Simulation summary

According to r2SCAN, the (100) surface of CuMoO4-III [P-1] (9.3 Å film) (remark: not the ground state) has an electron affinity of 4.99 eV.
At the TASK level, B$_{C}$ in HgCoC$_{4}$N$_{4}$Se$_{4}$ [I-4] (B doping level: 12.5%) shows a total magnetic moment per cell of 6.995 Bohr magnetons and a largest on-site spin moment of 2.877 Bohr magnetons.
At the r2SCAN level, Tl substituting for In in NbIn [I4/mmm] (1 in 12) (remark: doubtful: the cells may differ in a second way, such as a distortion that only some of them made, so their differences needn't come from the stated change) shows a density of states N(E) averaged over approximately E$_{F}$ ± 0.4 eV of 0.579 states/eV per atom.
At the HSE06 level, Ga$_{Si}$ (site 1 of 9) in ordered Sn$_{0.0625}$Ge$_{0.375}$Si$_{0.5625}$ [Pm] (1/18 substitution) (remark: doubtful: it includes the strain energy of another functional's geometry) shows an energy of substitution of 0.35 eV.
At the HSE06 level, a thin (10-10)-oriented layer of Mg$_{2}$Co$_{3}$Ga (~8 Å thick, indexed on the ordered crystal's axes, outermost Co replaced by Fe) shows a density of states N(E) averaged over approximately E$_{F}$ ± 0.2 eV of 0.289 states/eV per atom, an electron spin polarization in an energy window around E$_{F}$ of 14.57 % and a largest on-site spin moment of 2.910 Bohr magnetons.
According to PBEsol, Mo$_{Ti}$ (next to 12 Nb and 2 Ti) in Ti$_{3}$Nb$_{13}$ [Amm2] (1/6 substitution) has an energy of substitution of -0.34 eV.
At the MACE-MPA-0 (machine-learned potential) level, a (1 0 0)-oriented surface of Cs$_{2}$SnCl$_{3}$Br [I4mm] (film thickness 5.5 Å) shows an E$_{surf}$ of 0.10 J/m².
At the BEEF-vdW level, the (100) surface of Y2Ni2Cu3 [C2/m] (13.2 Å film) shows a work function φ of 3.32 eV.